Computed values

Within PBEsol, AlCo₃Mn₄ [#71] is found to have a formation energy per atom of -0.02 eV per atom.

Within HSE06, Mg₃BN₃ (magnesium boron nitride) [#123] is found to have a computed VBM–CBM gap of 1.33 eV.

Within PBEsol+DMFT, Ni₄Mn₂NbTa [#123] (-1% strain applied along the [001] axis) is found to have a largest persistent d-electron local moment in the paramagnet of 2.184 Bohr magnetons and an instantaneous d-shell moment (maximum over sites) of 2.785 Bohr magnetons.

Within r2SCAN, SnC [R-3m] is found to have a mass density of 6.506 g/cm3, an average nearest-neighbor distance ⟨dNN⟩ of 1.888 Å, a lattice parameter a of 3.555 Å, a unit-cell parameter c of 18.29 Å and a ⟨d⟩ from the Sn site to its 3 NNs of 2.219 Å.

C8H7Cl4N2O2 [P21/m] was studied in r2SCAN+D3(BJ), where its density of states N(E) averaged over approximately EF ± 0.4 eV equals 0.058 states/eV per atom.

Within r2SCAN, GaFe₄V₃ [#47] (remark: doubtful; without LO-TO splitting) is found to have a highest phonon wavenumber at q = 0 (without LO–TO splitting) of 293 1/cm.

RbFeO6I [P312] (at 10 GPa) was studied in MACE-MPA-0 (machine-learned potential), where its volume per atom equals 14.0 Å3/atom.

Within SevenNet-l3i5 (machine-learned potential), AlYCO [#186] is found to have a G_VRH of 86.34 GPa, an aggregate Young's modulus Y (VRH) of 217.1 GPa, an elastic modulus C11 of 264.4 GPa, an elastic modulus C12 of 94.00 GPa, an elastic modulus C13 of 89.46 GPa and an elastic modulus C33 of 264.5 GPa.

ScNi2TaO6 [R3] was studied in HSE06, where its computed smallest valence-to-conduction band gap at the same k-point equals 4.807 eV, its hole effective mass mh* harmonically averaged over directions equals 2.930 m_0 and its maximum spin magnetic moment on a single atom equals 1.722 Bohr magnetons.

Within HISS, PtRu₅CoTa₅ [#44] is found to have a density of states N(E) averaged over approximately EF ± 0.4 eV of 0.403 states/eV per atom.

Within MACE-MPA-0+D3(BJ) (machine-learned potential), TeAs₂ [#164] (-0.75% strain applied along the [11̄00] axis) is found to have a volume per atom of 24.3 Å3/atom.

Within SevenNet-0 (machine-learned potential), InPd₆Y₂ [#164] (remark: without LO-TO splitting) is found to have a highest phonon wavenumber at q = 0 (without LO–TO splitting) of 213 1/cm.

Within MACE-MPA-0 (machine-learned potential), Al₂Rh₂Y [#139] is found to have a lowest optical phonon frequency at Γ (imaginary shown as negative) of 96.72 1/cm.

Within PBEsol+DMFT, Co2Pt5Ni3 [C2/m] is found to have a largest persistent d-electron local moment in the paramagnet of 1.366 Bohr magnetons, an instantaneous d-shell moment (maximum over sites) of 1.827 Bohr magnetons and a mass enhancement factor of 2.282.

Within rev-vdW-DF2, Bi₂SrS₄ [#63] is found to have a formation energy per atom of -1.01 eV per atom.

Within PET-MAD-S 1.6 (machine-learned potential), Ag₅Si [#38] is found to have a volume per atom of 16.9 Å3/atom.

Within rVV10, Te₂SbAsCl₂ [#8] (remark: without LO-TO splitting) is found to have a highest phonon wavenumber at q = 0 (without LO–TO splitting) of 225 1/cm.

Within HSE06, Al₃Ag₃Co₂ [#123] (under 10 GPa) is found to have a computed VBM–CBM gap of 0.00 eV.

RuInF6 [R-3m] was studied in rev-vdW-DF2 (remark: not the ground state), where its maximum spin magnetic moment on a single atom equals 1.998 Bohr magnetons.

ZrMgAg₂SeS₃ [#6] was studied in PBEsol (remark: doubtful), where its mean high-frequency relative permittivity equals 10.14 and its directionally averaged long-wavelength refractive index equals 3.185.

Within PBEsol, Mg₃Ag₂CuY₃ [#189] is found to have a volume per atom of 22.0 Å3/atom.

Within r2SCAN, Co₃Ru₇W₂ [#6] is found to have a magnetization M of 0.26 μB per atom.

Ga₂InBAs₄ [#115] was studied in PBEsol, where its lowest optical phonon frequency at Γ (imaginary shown as negative) equals 44.70 1/cm.

In₂Li₃ [#166] (+1% (0001) biaxial strain, out-of-plane dimension fixed) was studied in r2SCAN, where its density of states N(E) averaged over approximately EF ± 0.2 eV equals 0.204 states/eV per atom, its strain energy equals 0.803 meV atom⁻¹ and its mean biaxial stress (tension positive) equals 1.049 GPa.

IrLaCa₂ [#63] was studied in SevenNet-0 (machine-learned potential), where its formation energy per atom equals -0.42 eV per atom.

Within PBEsol, RbCs₂SbF₆ [#225] is found to have a median optical excitation energy of 10.78 eV.

SiO₂ (silicon dioxide) [#141] was studied in RPA@r2SCAN, where its formation energy per atom equals -2.87 eV per atom. Measurements on SiO2 (quartz, P3121) find a formation enthalpy of -3.159 eV/atom (298 K).

SnIn₃Co₂Cu₂ [#25] (fixed Cu₂Au₂In₃Sn cell) was studied in r2SCAN (remark: doubtful: the result may have an error that comes from the set-up or the analysis), where its average distance from the Co site to its first coordination shell equals 2.859 Å.

Within PET-OMAD-S (machine-learned potential), SnGe₁₂Si [#160] is found to have a G_VRH of 35.85 GPa, an aggregate Young's modulus Y (VRH) of 90.03 GPa, an elastic modulus C11 of 114.6 GPa, an elastic modulus C12 of 36.82 GPa, an elastic modulus C13 of 31.06 GPa and an elastic modulus C33 of 125.4 GPa.

PdHfZr₂Si₄ [#6] (+3.6% strain applied along the [100] axis) was studied in r2SCAN, where its density of states N(E) averaged over approximately EF ± 0.2 eV equals 0.373 states/eV per atom, its strain energy equals 3.902 meV atom⁻¹ and its tension-positive uniaxial stress equals 2.490 GPa.

Within r2SCAN+rVV10, CuCoCa₂O₄ [#65] (remark: doubtful) is found to have a magnetization M of 0.25 μB per atom.

C₆H₄S₄ [#14] (under 4.5 GPa) was studied in DD-RSH-CAM, where its computed smallest valence-to-conduction band gap at the same k-point equals 2.265 eV.